DFT (r2SCAN) predicts that Cs2Au (space group I4/mmm, #139) has a second-highest principal plasma energy divided by the highest of 1, a solar absorptivity of a planar surface of 71 %, a localised surface plasmon Q factor (−ε_1/ε_2) for 1550 nm light of 0.00, an optical reflectance for 1550 nm light of 35 % and a reflectivity difference ΔR between polarisations at λ = 1550 nm of 18 points.
DFT (r2SCAN) predicts that ScCu3Ga2 (space group P63/mmc, #194) has a second-highest principal plasma energy divided by the highest of 1, a solar absorptivity of a planar surface of 35 %, a visible light transmission (VLT) at 10 nm film thickness of 23 %, a localised surface plasmon Q factor (−ε_1/ε_2) for 633 nm light of 0.36, an optical reflectance for 633 nm light of 60 % and a reflectivity difference ΔR between polarisations at λ = 633 nm of 15 points.
r2SCAN+D4 predicts that GeSb4Te4 (space group P-3m1, #164) (remark: only rough, in a semimetal) has a second-highest principal plasma energy divided by the highest of 1.
r2SCAN+rVV10 gives Mn5Si3-type Y5Si3 a second-highest principal plasma energy divided by the highest of 0.98, a solar absorptivity of a planar surface of 52 %, a visible light transmission (VLT) at 10 nm film thickness of 29 %, a localised surface plasmon Q factor (−ε_1/ε_2) for 633 nm light of 0.00, an optical reflectance for 633 nm light of 48 % and a reflectivity difference ΔR between polarisations at λ = 633 nm of 2 points.
DFT (r2SCAN) predicts that NiCrO2 (space group P21/m, #11) (wavelength: 633, thickness: 10) (remark: only rough, in a semimetal) has a second-highest principal plasma energy divided by the highest of 0.93.
DFT (r2SCAN) predicts that AuCdIn (space group R-3m, #166) has a second-highest principal plasma energy divided by the highest of 1, a solar absorptivity of a planar surface of 21 %, a visible light transmission (VLT) at 10 nm film thickness of 26 %, a localised surface plasmon Q factor (−ε_1/ε_2) for 350 nm light of 2.05, an optical reflectance for 350 nm light of 75 % and a reflectivity difference ΔR between polarisations at λ = 350 nm of 2 points.
DFT (r2SCAN) gives In5GaSn (space group Pbcm) a second-highest principal plasma energy divided by the highest of 0.85, a solar absorptivity of a planar surface of 12 %, a visible light transmission (VLT) at 10 nm film thickness of 13 %, a localised surface plasmon Q factor (−ε_1/ε_2) for 633 nm light of 1.94, an optical reflectance for 633 nm light of 87 % and a reflectivity difference ΔR between polarisations at λ = 633 nm of 2 points.
DFT (r2SCAN) gives LiSnSb (space group P4/nmm, #129) (remark: only rough, in a semimetal) a second-highest principal plasma energy divided by the highest of 1.
r2SCAN+rVV10 gives PbLuMn2Te8 (space group P3m1, #156) a second-highest principal plasma energy divided by the highest of 1, a solar absorptivity of a planar surface of 53 %, a visible light transmission (VLT) at 10 nm film thickness of 21 %, a localised surface plasmon Q factor (−ε_1/ε_2) for 633 nm light of 0.00, an optical reflectance for 633 nm light of 49 % and a reflectivity difference ΔR between polarisations at λ = 633 nm of 2 points.
DFT (r2SCAN) gives Cs3Au7 (space group P-1, #2) a second-highest principal plasma energy divided by the highest of 0.99, a solar absorptivity of a planar surface of 42 %, a visible light transmission (VLT) at 10 nm film thickness of 66 %, a localised surface plasmon Q factor (−ε_1/ε_2) for 633 nm light of 0.73, an optical reflectance for 633 nm light of 49 % and a reflectivity difference ΔR between polarisations at λ = 633 nm of 53 points.
r2SCAN+rVV10 predicts that GaSn2Bi (space group I-42d, #122) has a second-highest principal plasma energy divided by the highest of 1, a solar absorptivity of a planar surface of 52 %, a visible light transmission (VLT) at 10 nm film thickness of 26 %, a localised surface plasmon Q factor (−ε_1/ε_2) for 1550 nm light of 0.00, an optical reflectance for 1550 nm light of 54 % and a reflectivity difference ΔR between polarisations at λ = 1550 nm of 1 points.
r2SCAN+rVV10 gives Cu3Se4 (space group Amm2, #38) a second-highest principal plasma energy divided by the highest of 0.45, a solar absorptivity of a planar surface of 62 %, a visible light transmission (VLT) at 10 nm film thickness of 40 %, a localised surface plasmon Q factor (−ε_1/ε_2) for 633 nm light of 0.00, an optical reflectance for 633 nm light of 37 % and a reflectivity difference ΔR between polarisations at λ = 633 nm of 31 points.
DFT (r2SCAN) gives LiTiO2 (space group Pmmn, #59) a second-highest principal plasma energy divided by the highest of 0.39, a solar absorptivity of a planar surface of 57 %, a visible light transmission (VLT) at 10 nm film thickness of 85 %, a localised surface plasmon Q factor (−ε_1/ε_2) for 633 nm light of 0.60, an optical reflectance for 633 nm light of 61 % and an avg. imaginary dielectric constant from band-to-band transitions (800–2500 nm) of 15.5.
DFT (r2SCAN) predicts that CaAg2 (space group Imma, #74) has a second-highest principal plasma energy divided by the highest of 0.85, a solar absorptivity of a planar surface of 28 %, a localised surface plasmon Q factor (−ε_1/ε_2) for 1064 nm light of 0.84, an optical reflectance for 1064 nm light of 73 % and a reflectivity difference ΔR between polarisations at λ = 1064 nm of 8 points.
DFT (r2SCAN) gives YMg3Hf12C4N12 (space group Fmm2, #42) a second-highest principal plasma energy divided by the highest of 0.99, a solar absorptivity of a planar surface of 52 %, a visible light transmission (VLT) at 200 nm film thickness of 5 %, a localised surface plasmon Q factor (−ε_1/ε_2) for 555 nm light of 0.00, an optical reflectance for 555 nm light of 11 % and a reflectivity difference ΔR between polarisations at λ = 555 nm of 3 points.
DFT (r2SCAN) gives Sn2NbSe2 (space group P63/mmc, #194) a second-highest principal plasma energy divided by the highest of 1, a solar absorptivity of a planar surface of 35 %, a visible light transmission (VLT) at 10 nm film thickness of 33 %, a localised surface plasmon Q factor (−ε_1/ε_2) for 633 nm light of 0.42, an optical reflectance for 633 nm light of 62 % and a reflectivity difference ΔR between polarisations at λ = 633 nm of 16 points.
r2SCAN+rVV10 gives Th2SBr2 (space group R-3m, #166) a second-highest principal plasma energy divided by the highest of 1, a solar absorptivity of a planar surface of 51 %, a visible light transmission (VLT) at 10 nm film thickness of 58 %, a localised surface plasmon Q factor (−ε_1/ε_2) for 633 nm light of 0.15, an optical reflectance for 633 nm light of 49 % and a reflectivity difference ΔR between polarisations at λ = 633 nm of 2 points.
DFT (r2SCAN) predicts that La2ZnGaN2 (space group P4mm, #99) has a second-highest principal plasma energy divided by the highest of 1, a solar absorptivity of a planar surface of 46 %, a visible light transmission (VLT) at 10 nm film thickness of 62 %, a localised surface plasmon Q factor (−ε_1/ε_2) for 633 nm light of 0.26, an optical reflectance for 633 nm light of 51 % and a reflectivity difference ΔR between polarisations at λ = 633 nm of 23 points.
DFT (r2SCAN) gives Tb4HfAl15 (space group R-3m, #166) a second-highest principal plasma energy divided by the highest of 1, a solar absorptivity of a planar surface of 38 %, a visible light transmission (VLT) at 10 nm film thickness of 16 %, a localised surface plasmon Q factor (−ε_1/ε_2) for 532 nm light of 0.00, an optical reflectance for 532 nm light of 58 % and a reflectivity difference ΔR between polarisations at λ = 532 nm of 3 points.
DFT (r2SCAN) predicts that Pd2PtCd2In (space group Pmc21, #26) has a second-highest principal plasma energy divided by the highest of 0.86, a solar absorptivity of a planar surface of 29 %, a visible light transmission (VLT) at 10 nm film thickness of 47 %, a localised surface plasmon Q factor (−ε_1/ε_2) for 800 nm light of 2.74, an optical reflectance for 800 nm light of 85 % and a reflectivity difference ΔR between polarisations at λ = 800 nm of 10 points.
DFT (r2SCAN) predicts that Na2Mg2Zn15 (space group R-3m, #166) has a second-highest principal plasma energy divided by the highest of 1, a solar absorptivity of a planar surface of 20 %, a visible light transmission (VLT) at 10 nm film thickness of 16 %, a localised surface plasmon Q factor (−ε_1/ε_2) for 633 nm light of 1.02, an optical reflectance for 633 nm light of 78 % and a reflectivity difference ΔR between polarisations at λ = 633 nm of 1 points.
DFT (r2SCAN) gives Ti5GeN4 (space group P63/mmc) a second-highest principal plasma energy divided by the highest of 0.93, a solar absorptivity of a planar surface of 32 %, a visible light transmission (VLT) at 10 nm film thickness of 32 %, a localised surface plasmon Q factor (−ε_1/ε_2) for 800 nm light of 1.09, an optical reflectance for 800 nm light of 78 % and a reflectivity difference ΔR between polarisations at λ = 800 nm of 4 points.
DFT (r2SCAN) gives AgSb2As (space group P4mm, #99) a second-highest principal plasma energy divided by the highest of 1, a solar absorptivity of a planar surface of 19 %, a visible light transmission (VLT) at 200 nm film thickness of 0.00 %, a localised surface plasmon Q factor (−ε_1/ε_2) for 555 nm light of 1.20, an optical reflectance for 555 nm light of 84 % and a reflectivity difference ΔR between polarisations at λ = 555 nm of 21 points.
DFT (r2SCAN) predicts that Zr4Mo (space group I4/m, #87) has a second-highest principal plasma energy divided by the highest of 0.87, a solar absorptivity of a planar surface of 39 %, a visible light transmission (VLT) at 10 nm film thickness of 21 %, a localised surface plasmon Q factor (−ε_1/ε_2) for 633 nm light of 0.00, an optical reflectance for 633 nm light of 52 % and a reflectivity difference ΔR between polarisations at λ = 633 nm of 4 points.